First-principles data

Compound & Symmetry & System & Functional & Remark & Result \\
\hline
orthorhombic magnesium metasilicate perovskite & - & - & AFQMC on cohesion (against r2SCAN) & - & correction by AFQMC to the cohesive energy -0.01 eV per atom \\
Al1 Cu1 N4 W2 & Pnnm & (101) surface & r2SCAN meta-GGA & may be polar & surface energy 1.9 J/m² \\